With ωB97M-V/SMD//B3LYP-D4 with no outer waters, we obtain for [Ag(C3H4N2)(H2O)3]+ in water (roughly tetrahedral, singlet, ligand bound by 1 ring N, protonated at ring N; ligand, in any protonation state: pyrazole) an Ag IAO atomic charge of 0.73 e, an intrinsic atomic orbital charge on the pyrazole ligand of 0.13 e, a mean IAO fragment charge per aquo ligand of 0.05 e and an IAO partial charge of the most positively charged hydrogen atom of 0.423 e.